Calculated properties

1. amorphous In-Zn oxide (In:Zn = 5:1), Zn atom (bonded to 4 O; 3.80 Å from the defect) at an O vacancy holding one H (charge +1; as H on metal; the missing O was bonded to 3 In; nearest metals In at 1.9 Å, In at 2.0 Å, In at 2.1 Å, Zn at 3.5 Å and In at 3.5 Å): r²SCAN (remark: such values missed their lab check; a learned potential made the glass) ⁶⁷Zn quadrupole coupling C_Q (eQV_zz/h) 14.8 MHz, quadrupolar asymmetry parameter η<sub>Q</sub> 0.24
2. amorphous oxide of In and Zn in the atomic ratio 2:1, Zn atom (bonded to 4 O; to 5 O without the defect; 2.33 Å from the defect) at interstitial H (charge -1; as a hydroxyl; nearest metals Zn at 2.3 Å, In at 2.5 Å, In at 2.7 Å, In at 2.8 Å and In at 2.9 Å): r²SCAN (remark: such values missed their lab check; a learned potential made the glass; it may ionize in a larger cell; metals trap two of the electrons, and in HSE06 such forms are almost never as stable as charge +1) ⁶⁷Zn quadrupole coupling C_Q (eQV_zz/h) 26.2 MHz, quadrupolar asymmetry parameter η<sub>Q</sub> 0.67
3. amorphous Ga-Zn oxide (Ga:Zn = 1:2), Zn atom (bonded to 4 O at 1.88 to 2.10 Å) (the higher in coupling of 2 such), defect-free, quenched sample 7: r²SCAN (remark: such values missed their lab check; a learned potential made the glass) ⁶⁷Zn quadrupole coupling C_Q (eQV_zz/h) 31.6 MHz, quadrupolar asymmetry parameter η<sub>Q</sub> 0.82
4. amorphous oxide of In and Zn in the atomic ratio 1:5, Zn atom (bonded to 4 O at 1.94 to 1.98 Å), defect-free, melt-quenched sample 6: r²SCAN (remark: such values missed their lab check; a learned potential made the glass) ⁶⁷Zn quadrupole coupling C_Q (eQV_zz/h) 9.1 MHz, quadrupolar asymmetry parameter η<sub>Q</sub> 0.77
5. amorphous In-Zn oxide (In:Zn = 1:1), Zn atom (bonded to 4 O at 1.95 to 2.05 Å), defect-free, quenched sample 7: r²SCAN (remark: such values missed their lab check; a learned potential made the glass; the sign means little, as η is near 1) ⁶⁷Zn quadrupole coupling C_Q (eQV_zz/h) 16.7 MHz, quadrupolar asymmetry parameter η<sub>Q</sub> 0.90
6. amorphous oxide of In and Zn in the atomic ratio 1:3, Zn atom (bonded to 4 O at 1.92 to 2.00 Å), defect-free, melt-quenched sample 5: r²SCAN (remark: such values missed their lab check; a learned potential made the glass) ⁶⁷Zn quadrupole coupling C_Q (eQV_zz/h) -14.9 MHz, quadrupolar asymmetry parameter η<sub>Q</sub> 0.79
7. non-crystalline In–Ga–Zn oxide with [In]:[Ga]:[Zn] = 2:3:1, Zn atom (with a share of the trapped electrons; neighbours O at 1.89, 1.95 and 2.11 Å; nearest metal Ga at 2.45 Å; 1.95 Å from the defect) at an O vacancy (charge 0; the missing O was bonded to 1 In, 1 Ga and 2 Zn; nearest metals Ga at 1.3 Å, Zn at 1.8 Å, Zn at 1.9 Å, In at 2.4 Å and In at 3.3 Å): LAK on r2SCAN geometries (remark: such values missed their lab check; a learned potential made the glass) ⁶⁷Zn quadrupole coupling C_Q (eQV_zz/h) 26.0 MHz, quadrupolar asymmetry parameter η<sub>Q</sub> 0.49
8. amorphous oxide of Ga and Zn in the atomic ratio 1:5, Zn atom (bonded to 4 O; 3.58 Å from the defect) at interstitial H (charge -1; as a hydroxyl; nearest metals Zn at 2.5 Å, Zn at 2.5 Å, Zn at 2.8 Å, Zn at 2.9 Å and Ga at 3.0 Å): LAK on r2SCAN geometries (remark: such values missed their lab check; a learned potential made the glass; metals trap two of the electrons, and in HSE06 such forms are almost never as stable as charge +1; includes a lasting rearrangement of the glass; the sign means little, as η is near 1) ⁶⁷Zn quadrupole coupling C_Q (eQV_zz/h) 14.8 MHz
9. amorphous In-Ga-Zn oxide (In:Ga:Zn = 1:3:6), Zn atom (bonded to 4 O; 2.77 Å from the defect) at interstitial H (charge +1; as a hydroxyl; nearest metals Zn at 2.3 Å, Zn at 2.4 Å, Zn at 2.8 Å, Zn at 2.9 Å and In at 2.9 Å): LAK on r2SCAN geometries (remark: such values missed their lab check; a learned potential made the glass) ⁶⁷Zn quadrupole coupling C_Q (eQV_zz/h) 20.2 MHz
10. non-crystalline In–Ga–Zn oxide with [In]:[Ga]:[Zn] = 1:1:2, Zn atom (bonded to 4 O; 3.59 Å from the defect) at an O vacancy (charge 0; the missing O was bonded to 1 In, 1 Ga and 2 Zn; nearest metals Zn at 1.8 Å, In at 1.9 Å, Zn at 1.9 Å, Ga at 2.5 Å and Zn at 3.4 Å): HSE06 on r2SCAN geometries (remark: such values missed their lab check; a learned potential made the glass) ⁶⁷Zn quadrupole coupling C_Q (eQV_zz/h) 19.7 MHz
11. amorphous In-Ga-Zn oxide (In:Ga:Zn = 1:1:4), Zn atom (bonded to 4 O at 1.92 to 1.99 Å), defect-free, quenched sample 6: r²SCAN (remark: such values missed their lab check; a learned potential made the glass) ⁶⁷Zn quadrupole coupling C_Q (eQV_zz/h) 14.2 MHz, quadrupolar asymmetry parameter η<sub>Q</sub> 0.43
12. amorphous Ga-Zn oxide (Ga:Zn = 1:1), Zn atom (bonded to 5 O; to 4 O without the defect; 3.85 Å from the defect) at interstitial H (charge -1; as a hydroxyl; nearest metals Ga at 2.4 Å, Ga at 2.6 Å, Zn at 2.7 Å, Ga at 2.8 Å and Ga at 2.8 Å): HSE06 on r2SCAN geometries (remark: such values missed their lab check; a learned potential made the glass; metals trap two of the electrons) ⁶⁷Zn quadrupole coupling C_Q (eQV_zz/h) 28.6 MHz
13. a-InGaZnO<sub>4</sub> (low density, 5.24 g/cc), Zn atom (bonded to 3 O and 1 H; to 4 O without the defect; 1.82 Å from the defect) at an O vacancy holding two H (charge 0; as two H on metals; the missing O was bonded to 1 In, 1 Ga and 1 Zn; nearest metals Ga at 1.7 Å, Zn at 2.0 Å, In at 2.6 Å, Zn at 3.0 Å and In at 3.6 Å): HSE06 on r2SCAN geometries (remark: such values missed their lab check; a learned potential made the glass; includes a lasting rearrangement of the glass) ⁶⁷Zn quadrupole coupling C_Q (eQV_zz/h) 29.0 MHz
14. non-crystalline In–Ga–Zn oxide with [In]:[Ga]:[Zn] = 3:1:1, Zn atom (bonded to 3 O; to 4 O without the defect; 1.79 Å from the defect) at an O vacancy (charge 0; the missing O was bonded to 2 In and 2 Zn; nearest metals Zn at 1.6 Å, Zn at 1.8 Å, In at 1.8 Å, In at 2.5 Å and Zn at 3.7 Å): LAK on r2SCAN geometries (remark: such values missed their lab check; a learned potential made the glass) ⁶⁷Zn quadrupole coupling C_Q (eQV_zz/h) 19.5 MHz
15. amorphous oxide of In and Zn in the atomic ratio 1:2, Zn atom (bonded to 4 O; 3.85 Å from the defect) at interstitial H (charge -1; as a hydroxyl; nearest metals In at 2.5 Å, In at 2.6 Å, In at 2.8 Å, In at 2.9 Å and In at 3.3 Å): LAK on r2SCAN geometries (remark: such values missed their lab check; a learned potential made the glass; metals trap two of the electrons, and in HSE06 such forms are almost never as stable as charge +1; includes a lasting rearrangement of the glass) ⁶⁷Zn quadrupole coupling C_Q (eQV_zz/h) 23.7 MHz
16. non-crystalline In–Ga–Zn oxide with [In]:[Ga]:[Zn] = 4:1:1, Zn atom (bonded to 5 O; to 4 O without the defect; 3.07 Å from the defect) at an O vacancy with one H 4.1 Å away (charge -1; as H on metal; the missing O was bonded to 3 In and 1 Ga; the metals nearest to the vacant site are In at 1.6 Å, In at 1.7 Å, In at 2.5 Å, In at 3.3 Å and In at 3.4 Å): r²SCAN (remark: such values missed their lab check; a learned potential made the glass; it may ionize in a larger cell; metals trap two of the electrons, and in HSE06 such forms are almost never as stable as charge +1) ⁶⁷Zn quadrupole coupling C_Q (eQV_zz/h) -26.4 MHz, quadrupolar asymmetry parameter η<sub>Q</sub> 0.81
17. amorphous In-Ga-Zn oxide (In:Ga:Zn = 3:2:1), Zn atom (bonded to 4 O at 1.89 to 2.06 Å), defect-free, quenched sample 6: r²SCAN (remark: such values missed their lab check; a learned potential made the glass) ⁶⁷Zn quadrupole coupling C_Q (eQV_zz/h) -21.5 MHz, quadrupolar asymmetry parameter η<sub>Q</sub> 0.72
18. non-crystalline In–Ga–Zn oxide with [In]:[Ga]:[Zn] = 2:1:3, Zn atom (bonded to 4 O at 1.92 to 2.08 Å), defect-free, melt-quenched sample 4: r²SCAN (remark: such values missed their lab check; a learned potential made the glass) ⁶⁷Zn quadrupole coupling C_Q (eQV_zz/h) 20.3 MHz, quadrupolar asymmetry parameter η<sub>Q</sub> 0.84
19. non-crystalline In–Ga–Zn oxide with [In]:[Ga]:[Zn] = 1:4:1, Zn atom (bonded to 3 O; to 4 O without the defect; 2.51 Å from the defect) at interstitial H (charge -1; as a hydroxyl; nearest metals Ga at 2.4 Å, Zn at 2.5 Å, Ga at 2.8 Å, In at 2.8 Å and Zn at 3.0 Å): r²SCAN (remark: such values missed their lab check; a learned potential made the glass; metals trap two of the electrons, and in HSE06 such forms are almost never as stable as charge +1) ⁶⁷Zn quadrupole coupling C_Q (eQV_zz/h) 22.8 MHz, quadrupolar asymmetry parameter η<sub>Q</sub> 0.27
20. non-crystalline In–Ga–Zn oxide with [In]:[Ga]:[Zn] = 3:1:2, Zn atom (bonded to 5 O; 3.51 Å from the defect) at an O vacancy with one H 2.8 Å away (charge -1; as H on metal; the missing O was bonded to 1 In, 1 Ga and 2 Zn; the metals nearest to the vacant site are Ga at 1.5 Å, In at 1.8 Å, Zn at 2.7 Å, Zn at 2.9 Å and Zn at 3.0 Å): LAK on r2SCAN geometries (remark: such values missed their lab check; a learned potential made the glass; it may ionize in a larger cell; metals trap two of the electrons, and in HSE06 such forms are almost never as stable as charge +1) ⁶⁷Zn quadrupole coupling C_Q (eQV_zz/h) -20.3 MHz
21. non-crystalline In–Ga–Zn oxide with [In]:[Ga]:[Zn] = 2:1:2, Zn atom (bonded to 4 O at 1.95 to 2.00 Å), defect-free, melt-quenched sample 7: HSE06 on r2SCAN geometries (remark: such values missed their lab check; a learned potential made the glass; the sign means little, as η is near 1) ⁶⁷Zn quadrupole coupling C_Q (eQV_zz/h) 12.9 MHz